Fe2Ga intermetallic [I4/mcm, #140] was studied in SOGGA, where its net spin moment equals 1.52 μB/atom.
In the lab, unstrained NiPtF6 (LiSbF6 type, R-3) shows a saturation moment per atom of 0.136 μB (4.2 K, magnetization vs 1/H). Within HSE06, NiPtF6 (nickel platinum fluoride) [R-3, #148] (-0.75% biaxial strain in the (10-10) plane) is found to have a net spin moment of 0.25 μB/atom.